Computed values

BaMg5Pt2 (Immm, orthorhombic), (010) face, 12.2 Å film | HSE12s | density of states within about 0.2 eV of the Fermi level: 0.494 states/eV per atom
NbNi2Al5 (I4/mmm), (100) surface, 3.9 Å film | DFT (r2SCAN) | density of states within about 0.2 eV of the Fermi level: 0.514 states/eV per atom
TaRh2Zn (I4/mmm, tetragonal) | WC | density of states within about 0.2 eV of the Fermi level: 0.315 states/eV per atom | mean Fermi velocity: 6.263 10⁵ m/s
Ta3NbC (C2/m, monoclinic) | DFT (r2SCAN) | density of states within about 0.2 eV of the Fermi level: 0.611 states/eV per atom
NbRu4CuAl4 (Amm2), (010) surface, 8.4 Å film | DFT (r2SCAN) | density of states within about 0.2 eV of the Fermi level: 0.441 states/eV per atom
nickel disulfide, (100) surface slab, about 9 Å thick, with O for the outermost S | hybrid DFT (HSE06) | density of states within about 0.2 eV of the Fermi level: 0.468 states/eV per atom
La5CoAu2 (Pbam, orthorhombic), (010) face, 18.6 Å film | MVS | density of states within about 0.2 eV of the Fermi level: 1.008 states/eV per atom
CrRh2Co (I4/mmm, tetragonal), (100) face, 7.4 Å film | HSE12s | density of states within about 0.2 eV of the Fermi level: 0.385 states/eV per atom | spin polarisation near the Fermi level: 31.00 % | largest spin moment on one atom: 3.869 μB
CaIrB (C2/m, monoclinic), (100) face, 7.0 Å film | hybrid DFT (HSE06) | density of states within about 0.2 eV of the Fermi level: 0.489 states/eV per atom
YZrCu2Ga2 (P-6m2), (11-20) surface, 4.2 Å film | vdW-DF2 | density of states within about 0.2 eV of the Fermi level: 1.271 states/eV per atom
FePd3Cu (Cmcm, orthorhombic), (110) face, 7.6 Å film | DFT-PBEsol | density of states within about 0.2 eV of the Fermi level: 0.714 states/eV per atom | largest spin moment on one atom: 3.308 μB
ZnGa4Al5 (P2/m, monoclinic), (110) face, 8.1 Å film | DFT-PBEsol (remark: doubtful) | density of states within about 0.2 eV of the Fermi level: 0.389 states/eV per atom
NiV2S4 (C2/m, monoclinic), (010) face, 6.3 Å film | hybrid DFT (HSE06) | density of states within about 0.2 eV of the Fermi level: 0.317 states/eV per atom
Pt5Al (P4/mmm, tetragonal) | r²SCAN+rVV10+SOC | density of states within about 0.2 eV of the Fermi level: 0.956 states/eV per atom
Fe2Co2Ni (R3m), (11-20) surface, 7.4 Å film | DFT (r2SCAN) | density of states within about 0.2 eV of the Fermi level: 0.760 states/eV per atom | spin polarisation near the Fermi level: -55.35 % | largest spin moment on one atom: 3.236 μB
LaNiCuSi2 (P4/nmm, tetragonal), (100) face, 4.1 Å film | DFT (r2SCAN) | density of states within about 0.2 eV of the Fermi level: 0.393 states/eV per atom